Calculated properties

crystal & system & theory & remark & nuclear quadrupole coupling constant C_Q of ⁶⁷Zn [MHz] & asymmetry parameter of the nuclear quadrupole interaction \\
\hline
amorphous InGaZnO₄ with a low mass density of 5.24 g cm⁻³ & Zn atom (neighbours O at 1.93, 1.95 and 2.03 Å; H at 1.85 Å; nearest metal In at 2.96 Å; 1.85 Å from the defect) at an O vacancy holding one H (charge +1; as H on metal; the missing O was bonded to 1 In and 2 Zn; nearest metals In at 1.9 Å, Zn at 2.2 Å, Zn at 2.3 Å, Zn at 3.3 Å and In at 4.1 Å) & HSE06 on r2SCAN geometries & such values missed their lab check; a learned potential made the glass; includes a lasting rearrangement of the glass & 31.4 & 0.50 \\